First-principles data

Formula & Case & Method & Remark & Copper-63 isotropic hyperfine parameter [MHz] \\
\hline
m-hafnium(IV) oxide & Cu–S defect pair (Cu_i–S_O), charge +2, spin 1/2, on the O site with 3 Hf at a mean 2.08 Å, about C1 symmetry, nucleus: Cu with 3 O at 1.91 to 1.95 Å, 1 S at 2.25 Å and 2 Hf at 2.60 to 2.61 Å, part of the defect and with the most spin & PBEsol on HSE06 geometries & transition-metal guests' couplings missed their lab check; much of the isotropic part may be the PAW potential's error; the orbital term is left out, and may be large & -212 \\